formula & symmetry & theory & remark & E_mix (ref. SnTe and GeTe, both Pnma) [meV atom⁻¹] \\
\hline
Sn3Ge5Te8 & Cm & LDA & doubtful: it includes the strain energy of another functional's geometry & 46.26 \\